As4HfIr3Rh3 in #38, (100)-plane biaxial strain: -2% | DFT (PBE) | longest Ir bond length in the first coordination shell 2.987 Å | perpendicular strain ε⊥ along the (100) normal 2.521 %